Computed values

Formula & Symmetry & Functional & Heat of formation [eV atom⁻¹] \\
\hline
Ba-Ga-Bi compound BaGa2Bi2 & No. 139 & r2SCAN+rVV10 & -0.43 \\
Ag2 Br1 Cs1 I2 & No. 11 & r2SCAN+rVV10 & -0.86 \\
Gd4Co3Ga16 & P4/mmm & r2SCAN & -0.50 \\
C7H6O2S5 & No. 4 & r2SCAN+rVV10 & -0.07 \\
sodium silver indium chloride (NaAg2InCl6) & No. 146 & r2SCAN+rVV10 & -1.27 \\
F1 Hg1 N1 & No. 14 & r2SCAN+rVV10 & -0.83 \\
barium indium oxide (Ba9In3O2) & No. 164 & r2SCAN & -1.07 \\
Mn-Pd-Zn compound MnPd6Zn5 & No. 65 & r2SCAN & -0.58 \\